DFT results

- In6S7 in P21/m, temperature: 900, bands: hse06, carriers: holes, doping: 19: strained cells' stresses (r2SCAN) longitudinal modulus, as AMSET was given it 74 GPa
- RbCu2TaTe4 in Pma2, temperature: 300, bands: hse06, carriers: electrons, doping: 19: strained cells' stresses (r2SCAN) longitudinal modulus, as AMSET was given it 30 GPa
- Cu4MgNb2Te8 in P-4m2: strained cells' stresses (r2SCAN) longitudinal modulus, as AMSET was given it 30 GPa
- ZnAu2O4 in C2/m, temperature: 900, bands: hse06, carriers: electrons, doping: 19: strained cells' stresses (r2SCAN) longitudinal modulus, as AMSET was given it 203 GPa